Computed values

Within r²SCAN+rVV10, the reaction Ru(EtCp)2 → C14H17Ru* + H* (by C-H scission; Ru(EtCp)2 = bis(ethylcyclopentadienyl)ruthenium) at a full inhibitor layer of aniline (bound by aniline → C6H6N* + H*; 2.7 per nm²), less one molecule per cell, on bare NiSi(010), in the setting Pnma, whose b is the shortest axis (1.13 nm² cell) (remark: the slab has a lower form) is found to have a dTS(C–H), reacting atoms of 1.58 Å, a dTS(H–Ni), reacting atoms of 1.58 Å and a dTS(C–Ni), reacting atoms of 2.01 Å.